First-principles data

amorphous In-Ga-Zn oxide (In:Ga:Zn = 5:1:6), O atom (bonded to 1 In and 3 Zn; 2.97 Å from the defect) at an O vacancy holding one H (charge +1; as H on metal; the missing O was bonded to 2 In and 2 Zn; nearest metals In at 1.8 Å, In at 2.1 Å, Zn at 2.4 Å, Zn at 2.7 Å and Zn at 2.9 Å) / LAK on r²SCAN geometries (remark: such values missed their lab check; a learned potential made the glass; includes a lasting rearrangement of the glass; the sign means little, as η is near 1) / quadrupole coupling C_Q of ¹⁷O: -1.74 MHz
amorphous oxide of In and Ga in the atomic ratio 1:5, O atom (bonded to 3 Ga; 3.24 Å from the defect) at an O vacancy with two H 4.0 and 5.8 Å away (charge +2; as one H on metal and a hydroxyl; the missing O was bonded to 3 Ga; the metals nearest to the vacant site are Ga at 2.1 Å, Ga at 2.2 Å, Ga at 2.6 Å, Ga at 2.8 Å and Ga at 3.0 Å) / HSE06 on r²SCAN geometries (remark: such values missed their lab check; a learned potential made the glass; includes a lasting rearrangement of the glass) / quadrupole coupling C_Q of ¹⁷O: 5.31 MHz
amorphous oxide of In and Ga in the atomic ratio 1:2, O atom (bonded to 1 In and 2 Ga; 3.78 Å from the defect) at interstitial H (charge +1; as a hydroxyl; nearest metals Ga at 2.4 Å, Ga at 2.4 Å, Ga at 3.0 Å, Ga at 3.1 Å and In at 3.4 Å) / r2SCAN (remark: such values missed their lab check; a learned potential made the glass) / quadrupole coupling C_Q of ¹⁷O: 6.16 MHz / field-gradient asymmetry η: 0.47
amorphous 1:1:2 indium-gallium-zinc oxide, O atom (bonded to 3 In and 1 Zn; 2.68 Å from the defect) at interstitial H (charge -1; as a hydroxyl; nearest metals Zn at 2.4 Å, In at 2.6 Å, In at 2.7 Å, Ga at 2.9 Å and Zn at 2.9 Å) / r2SCAN (remark: such values missed their lab check; a learned potential made the glass; it may ionize in a larger cell; metals trap two of the electrons, and in HSE06 such forms are almost never as stable as charge +1; includes a lasting rearrangement of the glass; the sign means little, as η is near 1) / quadrupole coupling C_Q of ¹⁷O: 1.37 MHz / field-gradient asymmetry η: 0.90
amorphous In-Ga-Zn oxide (In:Ga:Zn = 3:2:1), O atom (bonded to 2 In, 1 Ga and 1 Zn; 3.32 Å from the defect) at an O vacancy holding one H (charge -1; as H on metal; the missing O was bonded to 2 In and 2 Ga; nearest metals Ga at 1.6 Å, In at 2.1 Å, Ga at 2.2 Å, In at 2.8 Å and Zn at 3.4 Å) / HSE06 on r²SCAN geometries (remark: such values missed their lab check; a learned potential made the glass; it may ionize in a larger cell; metals trap two of the electrons, and in HSE06 such forms are almost never as stable as charge +1) / quadrupole coupling C_Q of ¹⁷O: -2.57 MHz
amorphous oxide of In and Zn in the atomic ratio 2:1, O atom (bonded to 3 In at 2.08 to 2.14 Å), undefected host, quenched structure no. 4 / r²SCAN with semicore states (remark: such values missed their lab check; a learned potential made the glass) / quadrupole coupling C_Q of ¹⁷O: 5.44 MHz
non-crystalline InGaZnO4 formed by cooling at 3 kelvin per picosecond, O atom (bonded to 1 In and 3 Zn; 3.62 Å from the defect) at an O vacancy holding two H (charge 0; as two H on metals; the missing O was bonded to 2 In and 2 Zn; nearest metals In at 2.0 Å, Zn at 2.0 Å, Zn at 2.2 Å, In at 2.7 Å and Ga at 3.3 Å) / HSE06 on r²SCAN geometries (remark: such values missed their lab check; a learned potential made the glass) / quadrupole coupling C_Q of ¹⁷O: 1.45 MHz
amorphous 2:1:2 indium-gallium-zinc oxide, O atom (bonded to 1 Ga and 2 Zn at 1.80 to 1.96 Å), undefected host, quenched structure no. 6 / r²SCAN with semicore states (remark: such values missed their lab check; a learned potential made the glass) / quadrupole coupling C_Q of ¹⁷O: 4.17 MHz
amorphous oxide of Ga and Zn in the atomic ratio 2:1, O atom (bonded to 2 Ga and 1 Zn; 2.85 Å from the defect) at interstitial H (charge -1; as H on metal; nearest metals Ga at 1.6 Å, Ga at 2.0 Å, Ga at 2.5 Å, Ga at 3.1 Å and Zn at 3.4 Å) / r2SCAN (remark: such values missed their lab check; a learned potential made the glass; usually not the lowest form at this charge) / quadrupole coupling C_Q of ¹⁷O: 4.49 MHz / field-gradient asymmetry η: 0.59
amorphous oxide of In and Ga in the atomic ratio 1:1, O atom (bonded to 3 In at 2.04 to 2.10 Å), undefected host, quenched structure no. 7 / r²SCAN with semicore states (remark: such values missed their lab check; a learned potential made the glass) / quadrupole coupling C_Q of ¹⁷O: 5.00 MHz
amorphous In-Ga-Zn oxide (In:Ga:Zn = 10:1:1), O atom (neighbours Ga at 1.88 Å (which has 4 O), In at 2.17 Å (5 O), Zn at 2.25 Å (4 O), In at 2.33 Å (6 O); 2.38 Å from the defect) at an O vacancy holding one H (charge +1; as H on metal; the missing O was bonded to 2 Ga and 1 Zn; nearest metals Ga at 1.8 Å, Zn at 1.9 Å, Ga at 2.8 Å, Ga at 3.2 Å and In at 3.5 Å) / r2SCAN (remark: such values missed their lab check; a learned potential made the glass) / quadrupole coupling C_Q of ¹⁷O: 2.09 MHz / field-gradient asymmetry η: 0.74
amorphous 1:1:4 indium-gallium-zinc oxide, O atom (bonded to 1 In, 1 Ga and 1 Zn; 3.18 Å from the defect) at an O vacancy (charge 0; the missing O was bonded to 4 Zn; nearest metals Zn at 1.6 Å, Zn at 1.7 Å, Zn at 1.8 Å, Zn at 1.8 Å and Ga at 3.5 Å) / r2SCAN (remark: such values missed their lab check; a learned potential made the glass) / quadrupole coupling C_Q of ¹⁷O: 5.88 MHz / field-gradient asymmetry η: 0.64
amorphous oxide of Ga and Zn in the atomic ratio 5:1, O atom (bonded to 3 Ga; 2.46 Å from the defect) at an O vacancy holding two H (charge 0; as two H on metals; the missing O was bonded to 3 Ga; nearest metals Ga at 1.7 Å, Ga at 1.9 Å, Ga at 2.3 Å, Ga at 3.3 Å and Ga at 3.4 Å) / LAK on r²SCAN geometries (remark: such values missed their lab check; a learned potential made the glass) / quadrupole coupling C_Q of ¹⁷O: 3.27 MHz
amorphous In-Ga oxide (In:Ga = 3:1), O atom (bonded to 3 In; 3.34 Å from the defect) at interstitial H (charge -1; as a hydroxyl; nearest metals In at 2.4 Å, In at 2.6 Å, In at 2.8 Å, In at 2.8 Å and In at 3.5 Å) / r2SCAN (remark: such values missed their lab check; a learned potential made the glass; it may ionize in a larger cell; metals trap two of the electrons, and in HSE06 such forms are almost never as stable as charge +1; includes a lasting rearrangement of the glass) / quadrupole coupling C_Q of ¹⁷O: 5.15 MHz / field-gradient asymmetry η: 0.13
a-Ga2O3, O atom (bonded to 3 Ga; 2.48 Å from the defect) at interstitial H (charge +1; as a hydroxyl; nearest metals Ga at 2.3 Å, Ga at 2.6 Å, Ga at 2.7 Å, Ga at 2.7 Å and Ga at 2.9 Å) / HSE06 on r²SCAN geometries (remark: such values missed their lab check; a learned potential made the glass) / quadrupole coupling C_Q of ¹⁷O: 4.76 MHz
amorphous oxide of In and Zn in the atomic ratio 5:1, O atom (bonded to 4 In; 3.25 Å from the defect) at an O vacancy (charge 0; the missing O was bonded to 4 In; nearest metals In at 1.9 Å, In at 1.9 Å, In at 2.3 Å, In at 2.4 Å and In at 3.8 Å) / LAK on r²SCAN geometries (remark: such values missed their lab check; a learned potential made the glass; it may ionize in a larger cell) / quadrupole coupling C_Q of ¹⁷O: 2.22 MHz